Formula  Symmetry  System  Theory  Calculated band gap [eV]
EuBi3  P4/mmm  +1.5% biaxial strain in the (001) plane, other dimensions held  AM05+U  0.00